At the ωB97M-V/C-PCM//B3LYP-D4 level, Si-C bond breaking by aqueous F⁻ etchant on SiC or SiCO (both represented by the SiF3-CH2CH2SiH3 cluster) (3 added explicit waters, c(etchant) = 1 mol/L, along the associative path) (remark: this method missed its lab check; the change with temperature is unreliable) shows a base-10 logarithm of the per-bond Eyring rate in s⁻¹ at 80 °C and an etchant concentration of 1 mol L⁻¹ of -5.8.